{"formula": "CaGeO3 wollastonite", "sg": "P-1", "lab value": "formation enthalpy = -1285.3 kJ/mol (triclinic, 298 K)", "xc": "DFT (r2SCAN)", "formation energy from the elements [eV atom⁻¹]": -2.52}
{"formula": "AgCd2AlS4", "sg": "I-42m", "xc": "hybrid DFT (HSE06)", "formation energy from the elements [eV atom⁻¹]": -0.82}
{"formula": "Ag7AuCu", "sg": "P312", "xc": "MS-B86bl", "formation energy from the elements [eV atom⁻¹]": 0.01}
{"formula": "GeLa3Pd3", "sg": "Imm2", "xc": "SOGGA", "remark": "doubtful: it includes the strain energy of another functional's geometry", "formation energy from the elements [eV atom⁻¹]": -0.76}
{"formula": "Al2Ba2Ge2Hg3Zn", "sg": "C2", "xc": "DFT (r2SCAN)", "formation energy from the elements [eV atom⁻¹]": -0.38}
{"formula": "Bi2Pd", "sg": "Fm-3m", "xc": "DFT (PBEsol)", "formation energy from the elements [eV atom⁻¹]": -0.27}
{"formula": "Br12CsPb4Rb3", "sg": "Im-3m", "xc": "DFT (r2SCAN)", "formation energy from the elements [eV atom⁻¹]": -1.54}
{"formula": "Sc2Te3", "sg": "C2/m", "xc": "PET-MAD-S 1.6 (machine-learned potential)", "formation energy from the elements [eV atom⁻¹]": -1.46}
{"formula": "SSe4TeZn6", "sg": "C222", "xc": "DFT (LDA)", "remark": "doubtful: it includes the strain energy of another functional's geometry", "formation energy from the elements [eV atom⁻¹]": -0.64}
{"formula": "CF3Sc3", "sg": "R-3", "xc": "rVV10", "formation energy from the elements [eV atom⁻¹]": -2.58}
{"formula": "In5Ir", "sg": "I4/mcm", "xc": "PET-OMat-S (machine-learned potential)", "formation energy from the elements [eV atom⁻¹]": -0.10}
{"formula": "VNi3", "sg": "Pmmn", "xc": "r2SCAN+rVV10", "formation energy from the elements [eV atom⁻¹]": -0.22}
{"formula": "ordered Hf0.5Zr0.5S2", "sg": "C2/c", "xc": "PET-OMAD-S+D3(BJ) (machine-learned potential)", "formation energy from the elements [eV atom⁻¹]": -1.71}
{"formula": "Pb3SSe2", "sg": "P-3m1", "xc": "optB86b-vdW", "remark": "doubtful: it includes the strain energy of another functional's geometry", "formation energy from the elements [eV atom⁻¹]": -0.62}
{"formula": "AsHg2K2Sb", "sg": "P3m1", "xc": "hybrid DFT (HSE06)", "remark": "doubtful: it includes the strain energy of another functional's geometry", "formation energy from the elements [eV atom⁻¹]": -0.41}
{"formula": "Ag2MgSe4Sn", "sg": "I-42m", "xc": "PBEsol+D3", "formation energy from the elements [eV atom⁻¹]": -0.43}
{"formula": "C3STi4", "sg": "P6_3/mmc", "xc": "TM", "remark": "doubtful: it includes the strain energy of another functional's geometry", "formation energy from the elements [eV atom⁻¹]": -1.16}
{"formula": "RbZnI3", "sg": "C2/m", "xc": "DFT (r2SCAN)", "formation energy from the elements [eV atom⁻¹]": -1.27}
{"formula": "Au5Ag4Zn4", "sg": "I4/m", "xc": "DFT (r2SCAN)", "formation energy from the elements [eV atom⁻¹]": -0.13}
{"formula": "Hg2S3SeTeZn3", "sg": "Pm", "xc": "DFT (PBEsol)", "formation energy from the elements [eV atom⁻¹]": -0.42}
{"formula": "FeSSe", "sg": "P2_1/c", "xc": "DFT (r2SCAN)", "formation energy from the elements [eV atom⁻¹]": -0.41}
{"formula": "As3P5Te6", "sg": "Pm", "xc": "r2SCAN+D3(BJ)", "remark": "doubtful: it includes the strain energy of another functional's geometry", "formation energy from the elements [eV atom⁻¹]": 0.17}
{"formula": "As6MoNb3", "sg": "Cm", "xc": "hybrid DFT (HSE06)", "remark": "doubtful: it includes the strain energy of another functional's geometry", "formation energy from the elements [eV atom⁻¹]": -0.50}
{"formula": "La2PTe", "sg": "R3m", "xc": "PET-OMat-S (machine-learned potential)", "formation energy from the elements [eV atom⁻¹]": -1.63}
{"formula": "Hf3N7TiZr3", "sg": "I4mm", "xc": "DFT (PBEsol)", "formation energy from the elements [eV atom⁻¹]": -1.88}
{"formula": "LiNbFeSn", "sg": "F-43m", "xc": "DFT (r2SCAN)", "formation energy from the elements [eV atom⁻¹]": -0.11}
{"formula": "S2Sb2Te", "sg": "R-3m", "xc": "rev-vdW-DF2", "formation energy from the elements [eV atom⁻¹]": -0.22}
{"formula": "Hf2ZrRhAu2Al3", "sg": "Amm2", "xc": "r2SCAN+SOC", "remark": "doubtful: it includes the strain energy of another functional's geometry", "formation energy from the elements [eV atom⁻¹]": -0.83}
{"formula": "O6SnSr2Ti", "sg": "Fm-3m", "xc": "DFT (PBEsol)", "formation energy from the elements [eV atom⁻¹]": -2.80}
{"formula": "Al4As4Ga3N3", "sg": "Imm2", "xc": "DFT (LDA)", "remark": "doubtful: it includes the strain energy of another functional's geometry", "formation energy from the elements [eV atom⁻¹]": -0.44}
{"formula": "LuPo", "sg": "Fm-3m", "xc": "PET-MAD-S 1.6 (machine-learned potential)", "formation energy from the elements [eV atom⁻¹]": -0.78}
{"formula": "HfSe2", "sg": "R-3m", "case": "sheet, 1 layer", "xc": "rVV10", "formation energy from the elements [eV atom⁻¹]": -1.18}